AM05 predicts that trigonal Mn2NiPt9 (P-3m1) ((0001) biaxial strain, ε∥ = +2.4%, ε⊥ = 0) has an electronic density of states near the Fermi level (within about 0.4 eV) of 1.144 states/eV per atom, a degree of spin polarisation around EF of -2.65 % and a maximum local spin moment of 3.737 μ_B.

HSE06 gives tetragonal Ag2MnS4Sb (I-42m) a formation energy of -0.37 eV/atom.

SevenNet-l3i5 (machine-learned potential) predicts that monoclinic AlCu2Ti (P2/m) has a GH of 35.81 GPa, a Young's modulus (Voigt–Reuss–Hill average) of 96.55 GPa, an isotropic Poisson ratio (VRH) of 0.348, a polycrystalline P-wave velocity of 5.091 km/s, a polycrystalline shear wave velocity of 2.457 km/s and a Debye temperature from elastic constants of 340.1 K.

HSE06 predicts that ScAgS2 (P3m1) has an elastic tensor component C13 of 51.15 GPa, an elastic tensor component C33 of 120.0 GPa, an elastic tensor component C44 of 13.97 GPa, an isotropic Poisson ratio (VRH) of 0.351, a polycrystalline P-wave velocity of 4.883 km/s and a polycrystalline shear wave velocity of 2.341 km/s.